When In2SiSe3 (space group P-1, no. 2) is calculated with r2SCAN+rVV10, the elastic stiffness C45 is -0.2 GPa, the elastic stiffness C46 is 1.7 GPa and the elastic stiffness C56 is 0.6 GPa.
We ran r²SCAN on ZnNi6W (space group P4/mmm, no. 123) and found that its elastic stiffness C11 is 331 GPa, its elastic stiffness C12 is 178 GPa, its elastic stiffness C13 is 180 GPa, its elastic stiffness C33 is 311 GPa, its elastic stiffness C44 is 147 GPa and its elastic stiffness C66 is 147 GPa.
When InBiCa2O6 (space group R-3, no. 148) is calculated with r²SCAN, the elastic stiffness C15 is -1.6 GPa.
We ran r²SCAN on Sc3CSb (space group Pm-3m, no. 221) and found that its elastic stiffness C11 is 228 GPa, its elastic stiffness C12 is 45.8 GPa and its elastic stiffness C44 is 73.8 GPa.
When H2SO4 (space group C2/c, no. 15) is calculated with r2SCAN+rVV10, the elastic stiffness C46 is -1.6 GPa.
When Ti2K3Br9 (space group P2_1, no. 4) is calculated with r2SCAN+U+rVV10 (remark: elastically unstable), the elastic stiffness C11 is 25.6 GPa, the elastic stiffness C12 is 8.2 GPa, the elastic stiffness C13 is 14.5 GPa, the elastic stiffness C22 is 25.2 GPa, the elastic stiffness C23 is 7.7 GPa and the elastic stiffness C33 is 25.1 GPa.
We ran r2SCAN+rVV10 on Cd(H2PO4)2·2H2O (space group P2_1/c, no. 14) and found that its elastic stiffness C46 is -6.6 GPa.
When DyTlS2 (space group R-3m, no. 166) is calculated with r2SCAN+rVV10, the elastic stiffness C11 is 98.4 GPa, the elastic stiffness C12 is 27.5 GPa, the elastic stiffness C13 is 34.2 GPa, the elastic stiffness C33 is 92.9 GPa, the elastic stiffness C44 is 31.1 GPa and the elastic stiffness C14 is 12.1 GPa.
We ran r²SCAN on Pd3CoGe4 (space group Pm, no. 6) and found that its elastic stiffness C11 is 218 GPa, its elastic stiffness C12 is 123 GPa, its elastic stiffness C13 is 93.8 GPa, its elastic stiffness C22 is 152 GPa, its elastic stiffness C23 is 107 GPa and its elastic stiffness C33 is 193 GPa.
When OsPS (space group P2_1/c, no. 14) is calculated with r²SCAN, the elastic stiffness C46 is -29.1 GPa.
We ran r²SCAN on Ir3RuSc4 (space group I4/mmm, no. 139) and found that its elastic stiffness C11 is 288 GPa, its elastic stiffness C12 is 123 GPa, its elastic stiffness C13 is 113 GPa, its elastic stiffness C33 is 298 GPa, its elastic stiffness C44 is 82.6 GPa and its elastic stiffness C66 is 90.4 GPa.
We ran r²SCAN on Zn2ZrY (space group P4/mmm, no. 123) and found that its elastic stiffness C11 is 165 GPa, its elastic stiffness C12 is 24.7 GPa, its elastic stiffness C13 is 68.0 GPa, its elastic stiffness C33 is 102 GPa, its elastic stiffness C44 is 55.8 GPa and its elastic stiffness C66 is 17.5 GPa.
When CoLaC2 (space group P4_1, no. 76) is calculated with r²SCAN, the elastic stiffness C11 is 264 GPa, the elastic stiffness C12 is 99.3 GPa, the elastic stiffness C13 is 88.3 GPa, the elastic stiffness C33 is 343 GPa, the elastic stiffness C44 is 58.5 GPa and the elastic stiffness C66 is 74.0 GPa.
When Pd3Mg2Ca (space group P4/mmm, no. 123) is calculated with r²SCAN, the elastic stiffness C11 is 88.5 GPa, the elastic stiffness C12 is 81.7 GPa, the elastic stiffness C13 is 76.7 GPa, the elastic stiffness C33 is 116 GPa, the elastic stiffness C44 is 42.2 GPa and the elastic stiffness C66 is 43.3 GPa.
We ran r2SCAN+rVV10 on C10H16N2O8 (space group P-1, no. 2) and found that its elastic stiffness C24 is -0.5 GPa, its elastic stiffness C25 is -0.2 GPa, its elastic stiffness C26 is 1.4 GPa, its elastic stiffness C34 is 0.6 GPa, its elastic stiffness C35 is 2.6 GPa and its elastic stiffness C36 is 3.5 GPa.
When CeTl2S3 (space group C2/m, no. 12) is calculated with r2SCAN+rVV10, the elastic stiffness C46 is 10.5 GPa.